We ran harmonic transition-state theory on RPBE//rev-vdW-DF2 on the reaction Ru(CH2CHCH2)2(cod)* → Ru(CH2CHCH2)(CH2CHCH)(cod)* + H* on Ru(0001) precovered with 7.5 CO per nm² (1.59 nm² cell, cod: 1,5-cyclooctadiene) (remark: any barrier to entering the layer is left out; may be too fast, as any rise to the separated fragments isn't counted) and found that its log10 of the reactive sticking probability at 300 °C, assuming no blocking by the layer is -24.7.
We ran r2SCAN+rVV10 on the etch step (*Ge)(*GeH)2Ge• + CH2F2(g) → (*Ge)(*GeH)2GeF + CH2F(g) (the dangling bond taking F from CH2F2) on Ge(110), with one H on each top Ge atom (1.36 nm² cell) and found that its zero-point contribution to the activation barrier measured from the adsorbed reactant is -0.10 eV, its ΔZPE (separated reactants → TS) is -0.08 eV, its ΔZPE_ads (before reaction) is 0.02 eV and its zero-point energy correction to the reaction energy from separated reactants to separated products is -0.16 eV.
We ran ωB97M-V//r2SCAN+rVV10 on the reaction Y* + 3 F* + pyridine(g) → Y vacancy + YF3(py)(g) (py = pyridine) at a top Y atom (originally bonded to 3 O and 3 F) on fluorinated bixbyite Y2O3(111) with 3.1 F/nm² (1.94 nm² surface cell) (remark: not checked against measurements) and found that its ΔE_rxn per atom removed (overall reaction) is 7.55 eV.
We ran HSE06 on a V_Si-3H complex near the Si3N4/Si(001) interface (Si side of interface 1, d = 3.8 Å) (remark: one site in one model) and found that its total spin magnetic moment (q = -1) is 0.00 μB.
We ran r2SCAN+rVV10 on the band of the antisymmetric Si-C stretch of CH3 bonded to Mo and Si (one mode per cell) at the reacting site after the step SiHMe3 → SiMe3* + H* on clean Mo(110) surface (cell area 1.1 nm²) (remark: not checked against measurements; the product may have lower forms) and found that its absolute IR intensity A per cell (E-field perpendicular to the surface) is 0.0 km/mol.
We ran ωB97M-V//ωB97X-D3(BJ) on the gas-phase dissociation MnCp(CO)(PH3)⁻ → Mn(CO)(PH3)⁻ + Cp (remark: not checked against measurements; spin-contaminated) and found that its ΔE_diss(0 K) is 3.69 eV.
We ran r2SCAN molecular dynamics on the recoil ejection of H2O from the surface of α-quartz SiO2(0001) with 9.7 geminal silanols per nm², then modified (added HCl: 4.2 per nm²) (kick along the outward normal to the group H2O as a whole, which has 1 O-Si bond to the surface and whose O lies 3.30 Å below the highest atom, 1.44 nm² cell at 0 K, one trajectory after a recoil of 7.016 eV) (remark: may be off, as the trajectory didn't conserve energy well) and found that its magnetization integrated over the atomic spheres of the H2O at 6.47 fs is 0.00 μB, its magnetization integrated over the atomic spheres of the H2O at 14.95 fs is 0.00 μB, its magnetization integrated over the atomic spheres of the H2O at 33.98 fs is 0.00 μB, its magnetization integrated over the atomic spheres of the H2O at 121.77 fs is 0.00 μB, its magnetization integrated over the atomic spheres of the H2O at 147.99 fs is 0.00 μB and its magnetization integrated over the atomic spheres of the H2O at 173.53 fs is 0.00 μB.
When the Ga_Al–F_O center in theta-aluminum oxide (charge 0, spin 1/2, on the Al site with 4 O at a mean 1.77 Å and the O site with 3 Al at a mean 1.83 Å, about Cs symmetry, nucleus: F with 2 Al at 1.85 Å, part of the defect, 2.21 Å from the atom with the most spin) is calculated with PBEsol on HSE06 geometries (remark: this charge is never the stable one; in a test radical the isotropic part was over 25% off the all-electron value), the a_iso(¹⁹F) is 1361 MHz and the ¹⁹F axial hyperfine parameter (A∥ − a_iso)/2 is 102 MHz.
When an N atom (bonded to 2 C and Hf, and to Zr of the surface; one of 2 alike) of intact adsorbed HfCp(NMe2)3 on hydroxylated (-111) surface of monoclinic ZrO2 with 4.5 bridging OH groups per nm² (coverage = 0.75/nm2) is calculated with HSE06 ΔSCF on r2SCAN+rVV10 geometries (remark: its lab check passed, but had no case like this; partly dissociated, with a bond stretched by over 18%; at best metastable, as a reacted form is lower; a bond of the surface opens), the BE(N 1s) relative to E_vac of the surface prior to adsorption (single-line experimental calibration) is 402.59 eV.
When a Zn atom (bonded to 4 O; 3.21 Å from the defect) at an O vacancy holding one H (charge -1; as H on metal; the missing O was bonded to 1 Ga and 2 Zn; nearest metals Zn at 1.4 Å, Ga at 1.6 Å, Zn at 2.3 Å, Zn at 3.2 Å and Zn at 3.3 Å) in amorphous Ga-Zn oxide (Ga:Zn = 1:2) is calculated with r2SCAN (remark: not checked against measurements; a learned potential made the glass; metals trap two of the electrons, and in HSE06 such forms are almost never as stable as charge +1; without the cell's charged background, about 0.2 eV higher per unit of positive charge; with the core hole its sign may differ), the initial-state ΔBE(Zn 1s) vs. the Zn mean in the defect-free film is -0.20 eV and the initial-state chemical shift of the Zn 1s XPS binding energy from the same atom's defect-free value is 0.02 eV.
We ran harmonic transition-state theory on rev-vdW-DF2 on the dissociation of adsorbed SiH(CH3)3 into adsorbed Si(CH3)3 and H on Pt(111) (remark: this method missed its lab check on barriers; the path may rise further; it probably has a faster way to split; only an estimate, as no saddle converged) and found that its log10 of the forward rate constant in s⁻¹ at 200 °C is 6.0, its log10 of the forward rate constant in s⁻¹ at 300 °C is 6.9, its log10 of the forward rate constant in s⁻¹ at 400 °C is 7.6, its base-10 logarithm of the per-site reverse rate constant in s⁻¹ at 300 °C and unit coverages is -5.8 and its log10 of the reactive sticking coefficient at 300 °C is -3.9.
When the reaction GaCH3(g) + NH2* → NH(GaH(CH3))* (insertion in a surface bond) at a surface In atom on H-terminated InN(0001) apart from the reaction site (θ_H = 0.75 ML, neighbouring In site occupied by H, cell area 1.30 nm²) is calculated with r2SCAN+rVV10 (remark: the surface rearranged as it relaxed), the length of the newly formed Ga-N bond in the product is 1.81 Å and the length of the newly formed Ga-H bond in the product is 1.80 Å.